We ran HSE06 ΔSCF on r2SCAN geometries on a Zn atom (neighbours O at 1.90, 1.91 and 1.92 Å; nearest metal Zn at 2.92 Å) in amorphous ternary oxide containing indium and zinc in a mole ratio of 1 to 2 (undefected host, quenched structure no. 2) (remark: not checked against measurements; a learned potential made the glass) and found that its E_B(Zn 2p) − ⟨E_B(Zn 2p, defect-free film)⟩ is 0.69 eV.
We ran PBEsol ΔSCF on r2SCAN geometries on a Ga-on-Zn antisite defect next to a native O interstitial in InGaZnO4 (IGZO) (No. 10) (Ga and Zn ordered in rows, charge -1, on the O site with 2 Ga at 1.89 to 1.90 Å and 2 Zn at 1.99 to 2.34 Å, atom: Zn with 6 O at 1.99 to 2.25 Å, 2.0 Å from the defect) (remark: such values missed their lab check, which had only other elements) and found that its Zn 2p BE shift vs. pristine crystal is -0.75 eV.